a Ga DB backed by three N atoms near the interface of SiO2 with the polar faces of GaN (within the GaN layer, 0.6 Å from interface 1, where its Ga-polar (0001) surface meets SiO2, E_F at the GaN VB edge, molecular H2 reference state) was studied in HISS (remark: one site in one model; not checked against measurements), where its ΔE_f (q = +1) from the H-terminated site equals -2.25 eV, its ΔE_f (q = 0) from the H-terminated site equals 1.16 eV and its ΔE_f (q = -1) from the H-terminated site equals 5.35 eV.

an O vacancy in amorphous In-Ga-Zn oxide (In:Ga:Zn = 5:1:3) was studied in DD-PBE0 (remark: a learned potential made the glass; not checked against measurements), where its site-to-site spread (SD) of the lowest single-jump vacancy barrier, q = +2 equals 0.36 eV.

Nb on W's site beside N on S's site in free-standing monolayer 2H-WS2 was studied in rev-vdW-DF2 (remark: such values missed their lab check), where its trap level E_t − E_v (−/0) equals 0.84 eV, its trap depth E_c − E_t (−/0) equals 1.03 eV, its vacuum-aligned ε(0/-1) equals -5.09 eV, its trap level E_t − E_v (2−/−) equals 1.89 eV, its trap depth E_c − E_t (2−/−) equals -0.03 eV and its vacuum-aligned ε(-1/-2) equals -4.04 eV.

Interstitial Si in beta-Si3N4 (space group P63/m) (charge -3, spin 1/2, about C3h symmetry, nucleus: N with 3 Si at 1.74 to 1.76 Å, 3.77 Å from the atom with the most spin, mean of 6 alike) was studied in DD-PBE0 on HSE06 geometries, where its isotropic ¹⁴N hfcc equals 0.05 MHz, its axial part b of the ¹⁴N hyperfine interaction (A∥ = a_iso + 2b) equals 0.25 MHz, its ¹⁴N nuclear quadrupole coupling constant equals -2.46 MHz and its local spin population from Voronoi analysis equals 0.009 electrons.